{"formula": "Ba2ZnO3", "sg": "C2/c", "case": "Fe substituting for Zn, 1 in 4", "xc": "PBEsol+DMFT", "maximum PM-phase persistent d-shell moment [μ_B]": 3.799, "maximum instantaneous local moment of a d shell [μ_B]": 3.829}
{"formula": "CaCu₇O₁₂", "sg": "#204", "case": "neutral Nᵢ, periodic cell with 40 atoms", "xc": "PBEsol+DMFT", "maximum PM-phase persistent d-shell moment [μ_B]": 0.189, "maximum instantaneous local moment of a d shell [μ_B]": 0.989}
{"formula": "Sr₂MnFeO₆", "sg": "#123", "xc": "r²SCAN", "remark": "doubtful", "spin polarization near the Fermi level [%]": 40.28}
{"formula": "GeBiTe3", "sg": "P21/m", "case": "sheet, 1 layer", "xc": "r²SCAN", "WF [eV]": 5.05}
{"formula": "Ag2HgGeS2Te2", "sg": "C2", "xc": "GGA-PBEsol", "unit-cell edge length a [Å]": 13.14, "lattice constant b [Å]": 5.929, "lattice parameter c [Å]": 5.960, "ρ_calc [g/cc]": 6.390, "average distance from each atom to its closest neighbor [Å]": 2.451, "β (conventional cell) [deg]": 115.2}
{"formula": "Mg2AlBiO6", "sg": "R3", "case": "neutral O vacancy (site 2 of 2), 40-atom cell", "xc": "HSE", "remark": "doubtful", "calculated widest DOS gap near the Fermi level E_F [eV]": 2.110}
{"formula": "V2TiMoO8", "sg": "Immm", "case": "(001) surface, 9.8 Å film", "xc": "GGA-PBEsol", "DOS within ~0.2 eV of E_F [states/eV per atom]": 0.488, "spin polarization near the Fermi level [%]": 31.65, "largest atomic spin magnetic moment [μ_B]": 1.211}
{"formula": "TlGeSbBr₆", "sg": "#149", "case": "(11-20) face, 10.7 Å thick", "xc": "N12", "electron affinity [eV]": 3.81}
{"formula": "hexagonal WC", "case": "Re_W, 1 out of 18", "xc": "PET-OMAD-S (machine-learned potential)", "energy of substitution [eV]": 0.58}
{"formula": "BaRh2Sb", "sg": "R-3m", "case": "Ge substituting for Sb, 1 in 8", "xc": "r²SCAN", "unit-cell edge length a [Å]": 4.490, "lattice parameter c [Å]": 16.83, "⟨d⟩ from the doped site to its 6 NNs [Å]": 2.564, "relative variation of the volume per atom [%]": -1.003}
{"formula": "WRhPt", "sg": "Imm2", "xc": "r²SCAN", "unit-cell edge length a [Å]": 2.745, "lattice constant b [Å]": 3.875, "lattice parameter c [Å]": 8.314, "ρ_calc [g/cc]": 18.10, "average distance from each atom to its closest neighbor [Å]": 2.716, "shortest nearest-neighbor distance [Å]": 2.715}
{"formula": "Nb3CrAl2C2", "sg": "P3m1", "case": "(11-20) surface, 4.6 Å film", "xc": "GGA-PBEsol", "DOS within ~0.2 eV of E_F [states/eV per atom]": 0.594}
{"formula": "MgAs₂O₆", "sg": "#162", "case": "neutral V_O, periodic cell with 27 atoms", "xc": "HSE", "calculated widest DOS gap near the Fermi level E_F [eV]": 2.951, "calculated HOMO-LUMO gap [eV]": 2.951}
{"formula": "K₂Cu₃Se₄O₁₂", "sg": "#2", "case": "neutral V_Se (site 1 of 2), 42-atom simulation cell, with respect to the elemental phases", "xc": "GGA-PBEsol", "remark": "doubtful", "energy of formation [eV]": 3.97}
{"formula": "Hf₂GaC", "sg": "#160", "case": "Ge_Ga, 1 out of 7", "xc": "HSE", "remark": "doubtful", "energy of substitution [eV]": -0.21}
{"formula": "CsGdTe₄", "sg": "#125", "case": "(100) face, 10.2 Å thick", "xc": "GGA-PBEsol", "average distance from each atom to its closest neighbor [Å]": 3.025, "extent of the slab's atomic coordinates along the surface normal [Å]": 8.735, "shortest nearest-neighbor distance [Å]": 2.800}